[vdW-DF] ZnWO4 (space group P2/c), (001) surface, 10.0 Å film: IP = 7.64 eV
[PBEsol] tetragonal InKTe2 (space group I4/mcm), (101) face, 8.3 Å slab: E_surf = 0.37 J m-2
[PBE+D3(BJ)] hexagonal NbTaS4 (space group P-6m2), N_S (next to 3 Ta), on 1 of 16 sublattice sites (remark: doubtful): density of states within about 0.4 eV of the Fermi energy = 0.642 states/eV per atom
[PBEsol] orthorhombic RuB2 (space group Pmmn), (100) face, 5.7 Å slab: work function = 5.15 eV
[PBEsol] wurtzite GaAs: compression modulus = 71 GPa; vs observed: GaAs (cubic, F-43m): bulk modulus 75 GPa
[PBE] Zn2SSe (space group P3m1), under +1% of biaxial strain in the (0001) plane: lattice parameter a = 3.982 Å, c = 6.457 Å
[HSE06] cubic diamond (C), (111) face, film thickness: 4.1 Å, termination: H: EA = 0.93 eV
[LDA (VWN)] tetragonal TeSe (space group P4/mmm): calculated energy gap = 0.00 eV; vs observed: Se0.5Te0.5 (alloy, P3121): optical gap 0.75 eV (approximate, nominal composition, optical absorption)
[PBEsol] trigonal Al6CuNi2Pt (space group P3m1): ΔH_f = -0.62 eV atom⁻¹
[HSE06] trigonal CdHgSTe (space group P3m1), (11-20) face, 8.7 Å slab: calculated E_g^dir = 1.883 eV
[PBEsol] tetragonal NbN (space group I4_1md), (110) face, 6.1 Å slab (remark: doubtful: the gap is so narrow that the bands may be crossed or inverted): calculated energy gap = 0.12 eV; vs observed: bulk NbN (δ, cubic, Fm-3m): band gap 0 eV (a metal, no gap)
[PBEsol] wulfenite (MoPbO4), (001) face, 12.0 Å slab: E_surf = 0.28 J m-2